When strontium and tantalum co-doped Hf<sub>0.5</sub>Zr<sub>0.5</sub>O<sub>2</sub>, monoclinic P21/c polymorph, 3.12% and 6.25% of cation sites respectively (σ = 0, single SQS configuration, Zr<sub>15</sub>Hf<sub>14</sub>Ta<sub>2</sub>SrO<sub>64</sub>) is calculated with r²SCAN+rVV10, the effective coordination number of Ta is 6.7, the mean bond length of Ta is 2.047 Å, the effective coordination number of Hf is 6.7, the mean bond length of Hf is 2.128 Å, the effective coordination number of Zr is 6.7 and the mean bond length of Zr is 2.140 Å.